First-principles data

When the Mg-vacancy pair (Mg_{Cu}–V_{Cu}) in cuprite Cu2O (charge 0, atom: O with 3 Cu at 1.86 Å and 1 Mg at 2.00 Å, 1.6 Å from the defect) is calculated with PBEsol ΔSCF on r²SCAN geometries (remark: such values missed their lab check), the core-level O 1s binding-energy shift (relative to the perfect crystal) is -0.42 eV.

We ran PBEsol ΔSCF on r²SCAN geometries on an O atom (bonded to 3 Hf at 2.06 to 2.17 Å; 2.7 Å from the defect's centre; 4.7 Å into the monoclinic HfO2(010) from the electrode's outer plane) at Ti on Hf's site (2.9 Å into the monoclinic HfO2(010) from the electrode's outer plane) in a stack of monoclinic HfO2(010) between TiN(001) electrodes with 7.5 more O per nm² (remark: atoms' shifts narrowly missed their lab check; one small model of the interface) and found that its core-level O 1s binding-energy shift (relative to the same atom without the defect) is -0.28 eV, its initial-state part of the O 1s shift (relative to the same atom without the defect) is -0.23 eV and its final-state (screening) part of the O 1s shift (relative to the same atom without the defect) is -0.05 eV.

When an O atom (bonded to 3 In at 2.16 to 2.39 Å and 1 Hf at 2.19 Å; 4.6 Å from the defect's centre; 1.1 Å into the amorphous In3GaZn2O8 from the interface) at an O vacancy (charge 0; 0.5 Å into the amorphous In3GaZn2O8 from the interface) in a stack of amorphous HfO2/amorphous In3GaZn2O8 heterostructure is calculated with PBEsol ΔSCF on HSE06 geometries (remark: atoms' shifts narrowly missed their lab check; one small model of the interface), the core-level O 1s binding-energy shift (relative to the same atom without the defect) is 0.08 eV, the initial-state part of the O 1s shift (relative to the same atom without the defect) is 0.02 eV and the final-state (screening) part of the O 1s shift (relative to the same atom without the defect) is 0.06 eV.

When an O atom (neighbours Ga at 1.86 Å (which has 4 O), Ga at 2.04 Å (5 O), Zn at 2.14 Å (5 O), In at 2.41 Å (6 O); 2.33 Å from the defect) at an O vacancy (charge +2; the missing O was bonded to 2 Ga and 1 Zn; nearest metals Ga at 2.0 Å, Zn at 2.2 Å, Ga at 2.2 Å, Ga at 2.9 Å and Ga at 2.9 Å) in amorphous In-Ga-Zn-O (In:Ga:Zn = 1:3:2) is calculated with LAK ΔSCF on r²SCAN geometries (remark: not checked against measurements; a learned potential made the glass; without the cell's charged background, about 0.2 eV higher per unit of positive charge), the core-level O 1s binding-energy shift (relative to its element's mean in the defect-free film) is 0.52 eV.

We ran r²SCAN ΔSCF on an O atom (neighbours Ga at 1.92 Å (which has 4 O), Zn at 2.13 Å (4 O), In at 2.14 Å (6 O), In at 2.16 Å (5 O); 3.77 Å from the defect) at an O vacancy holding two H (charge 0; as two H on metals; the missing O was bonded to 2 Ga and 1 Zn; nearest metals Ga at 1.8 Å, Ga at 2.4 Å, Zn at 2.6 Å, Ga at 3.0 Å and Ga at 3.6 Å) in amorphous In-Ga-Zn oxide (In:Ga:Zn = 1:4:1) (remark: not checked against measurements; a learned potential made the glass; includes a lasting rearrangement of the glass) and found that its core-level O 1s binding-energy shift (relative to its element's mean in the defect-free film) is 0.37 eV.

When an O atom (neighbours In at 2.14 Å (which has 5 O), In at 2.24 Å (6 O), In at 2.26 Å (5 O), In at 2.30 Å (6 O)) in amorphous In-Ga-Zn-O (In:Ga:Zn = 2:1:3) (defect-free quenched configuration #4) is calculated with HSE06 ΔSCF on r²SCAN geometries (remark: not checked against measurements; a learned potential made the glass), the core-level O 1s binding-energy shift (relative to its element's mean in the defect-free film) is -0.05 eV.

When an O atom (neighbours Zn at 1.87 Å (which has 4 O), Ga at 1.93 Å (5 O), In at 2.11 Å (5 O); 2.56 Å from the defect) at interstitial H (charge -1; as H on metal; nearest metals In at 1.8 Å, In at 2.1 Å, In at 2.8 Å, Ga at 3.1 Å and In at 3.2 Å) in amorphous In-Ga-Zn-O (In:Ga:Zn = 2:1:1) is calculated with HSE06 ΔSCF on r²SCAN geometries (remark: not checked against measurements; a learned potential made the glass; usually not the lowest form at this charge; without the cell's charged background, about 0.2 eV higher per unit of positive charge), the core-level O 1s binding-energy shift (relative to its element's mean in the defect-free film) is -0.47 eV.

When the Mg-O pair (Mg_{Ga}–O_{As}) in GaAs (charge -2, atom: O with 2 Ga at 1.92 Å and 1 Mg at 1.99 Å, part of the defect) is calculated with r²SCAN ΔSCF (remark: such values missed their lab check; one k-point can split like atoms by about 0.3 eV), the core-level O 1s binding-energy shift (relative to O on As's site at charge +1) is -1.35 eV, the initial-state part of the O 1s shift (relative to O on As's site at charge +1) is -1.69 eV and the final-state (screening) part of the O 1s shift (relative to O on As's site at charge +1) is 0.34 eV.